First-principles data

According to harmonic transition-state theory on optB88-vdW//rev-vdW-DF2, the reaction Ir(C2H4)2(acac)* → Ir(C2H4)2* + acac* on Ir(211) precovered with 6.6 CH3 per nm² (1.82 nm² cell, acac: acetylacetonate) (remark: the same calculation in rev-vdW-DF2 missed its lab check on clean surfaces' barriers; the barrier may be far too high, as the path may not begin at the reactant's lowest pose; DFT didn't follow the whole path; may be too fast, as any rise to the separated fragments isn't counted) has a log10 kf(200 °C) in s⁻¹ of 0.1, a log10 kf(300 °C) in s⁻¹ of 1.9 and a log10 kf(400 °C) in s⁻¹ of 3.2.

At the harmonic transition-state theory on RPBE//rev-vdW-DF2 level, AlH(N(CH3)3)* decomposition to AlH* and N(CH3)3* on the aluminum-terminated (100) surface of NiAl (remark: only an estimate, as no saddle converged) shows a log10 kf(200 °C) in s⁻¹ of 5.2, a log10 kf(300 °C) in s⁻¹ of 6.6, a log10 kf(400 °C) in s⁻¹ of 7.6 and a log10 of the backward rate constant in site⁻¹ s⁻¹ at 300 °C and unit coverages of 6.8.

According to harmonic transition-state theory on RPBE//rev-vdW-DF2, CH3CH2I* dissociation to CH3CHI* + H* on CO/Rh(111) with 9.9 CO species/nm² (1.01 nm² cell) (remark: the reactant is unbound in this method, so this means little) has a log10 kf(200 °C) in s⁻¹ of -5.7, a log10 kf(300 °C) in s⁻¹ of -2.6 and a log10 kf(400 °C) in s⁻¹ of -0.4.

According to harmonic transition-state theory on rev-vdW-DF2, the reaction Ru(dmpd)2* → Ru(dmpd)* + dmpd* on Ru(0001) precovered with 5.0 H per nm² (1.59 nm² cell, dmpd: 2,4-dimethylpentadienyl) (remark: this method missed its lab check on clean surfaces' barriers; the barrier may be far too high, as the path may not begin at the reactant's lowest pose; the search may have missed a lower arrangement of the layer; DFT didn't follow the whole path; the saddle is mainly another motion than the bond's breaking; may be too fast, as any rise to the separated fragments isn't counted) has a log10 kf(200 °C) in s⁻¹ of 4.0, a log10 kf(300 °C) in s⁻¹ of 5.6 and a log10 kf(400 °C) in s⁻¹ of 6.7.

According to harmonic transition-state theory on RPBE//rev-vdW-DF2, the dissociation of adsorbed MoO2Br2 into adsorbed MoO2Br and Br on H-precovered Mo(321) (10.8 H atoms per nm²) (1.11 nm² cell) (remark: it may split as it lands; a ligand has nearly left the adsorbed molecule; the layer rearranges into a higher form than its reference, and a lower one may exist; may be too fast, as any rise to the separated fragments isn't counted) has a log10 kf(200 °C) in s⁻¹ of 10.3, a log10 kf(300 °C) in s⁻¹ of 10.6 and a log10 kf(400 °C) in s⁻¹ of 10.9.

At the harmonic transition-state theory on RPBE//rev-vdW-DF2 level, ZrCl* decomposition into Zr* and Cl* on the Al-terminated (110) surface of D0₂₃-structured ZrAl3 shows a log10 kf(200 °C) in s⁻¹ of -1.9, a log10 kf(300 °C) in s⁻¹ of 0.6, a log10 kf(400 °C) in s⁻¹ of 2.4 and a log10 of the backward rate constant in site⁻¹ s⁻¹ at 300 °C and unit coverages of 8.7.

According to harmonic transition-state theory on r²SCAN+rVV10//rev-vdW-DF2, the reaction Ni(iPr-dad)2* → Ni(CH3CH(CH3)NCHCHNC(CH3)CH3)(iPr-dad)* + H* on Ni/Si-terminated NiSi(010) (axes b < a < c) (iPr-dad: 1,4-diisopropyl-1,4-diazabutadiene) (remark: the same calculation in rev-vdW-DF2 missed its lab check on barriers) has a log10 kf(200 °C) in s⁻¹ of 2.4, a log10 kf(300 °C) in s⁻¹ of 4.4, a log10 kf(400 °C) in s⁻¹ of 5.7, a log10 of the backward rate constant in site⁻¹ s⁻¹ at 300 °C and unit coverages of -5.2 and a log10 of the reaction probability per incident gas molecule at 300 °C of 0.0.

According to harmonic transition-state theory on RPBE//rev-vdW-DF2, the Hf(NH2)Br4* fragmentation step giving HfBr4* + NH2* on a HfN(100) slab with an Hf/N mixed termination has a log10 kf(200 °C) in s⁻¹ of 0.9, a log10 kf(300 °C) in s⁻¹ of 2.9, a log10 kf(400 °C) in s⁻¹ of 4.4 and a log10 of the backward rate constant in site⁻¹ s⁻¹ at 300 °C and unit coverages of 6.0.

At the harmonic transition-state theory on RPBE//rev-vdW-DF2 level, AlHI* → AlI* + H* on θ-CuAl2(101) (Al/Cu-terminated) (remark: the saddle has no imaginary mode on a rigid slab) shows a log10 kf(200 °C) in s⁻¹ of 10.0, a log10 kf(300 °C) in s⁻¹ of 10.4, a log10 kf(400 °C) in s⁻¹ of 10.7 and a log10 of the backward rate constant in site⁻¹ s⁻¹ at 300 °C and unit coverages of 7.9.

According to harmonic transition-state theory on rev-vdW-DF2, the surface reaction CH2C_ads → CHC_ads + H_ads on tetragonal MoSi2(110) terminated by both Mo and Si atoms (remark: this method missed its lab check on barriers; a much lower path may exist) has a log10 kf(200 °C) in s⁻¹ of -2.2, a log10 kf(300 °C) in s⁻¹ of 0.5, a log10 kf(400 °C) in s⁻¹ of 2.4 and a log10 of the backward rate constant in site⁻¹ s⁻¹ at 300 °C and unit coverages of 6.5.

According to harmonic transition-state theory on r²SCAN+rVV10//rev-vdW-DF2, the transfer of one fluorine atom from adsorbed Al(N(CH3)2)F2 to the Al/Ru-terminated RuAl(110) surface leaving adsorbed Al(N(CH3)2)F (remark: the same calculation in rev-vdW-DF2 missed its lab check on barriers; the slab's lower magnetic state isn't used) has a log10 kf(200 °C) in s⁻¹ of 3.8, a log10 kf(300 °C) in s⁻¹ of 5.5, a log10 kf(400 °C) in s⁻¹ of 6.7, a log10 of the backward rate constant in site⁻¹ s⁻¹ at 300 °C and unit coverages of 10.6 and a log10 of the reaction probability per incident gas molecule at 300 °C of 0.0.